First-principles data

A (0001)-oriented surface of CaIrO3 (#148) (d_slab = 19.4 Å) was studied in DFT-r2SCAN, where its magnetic moment per atom equals 0.2 μB per atom. Ag5RhCo6Al4 (#42) was studied in DFT-r2SCAN (remark: doubtful: it relaxed to a cell whose proportions differ from the given one's by over 8%), where its magnetic moment per atom equals 0.6 μB per atom. A (100) thin film of TiCo2Al (around 9 Å in thickness, indices relative to the ordered structure's axes, outermost Al exchanged for Mg) was studied in vdW-DF-C09 (remark: doubtful: the cells may be in different spin or electronic states, so their differences needn't come from the stated change), where its magnetic moment per atom equals 0.1 μB per atom. Within DFT-PBEsol, the (100) surface of Pt4Ni3Ga (I4/mmm) (9.6 Å film) is found to have a magnetic moment per atom of 0.3 μB per atom.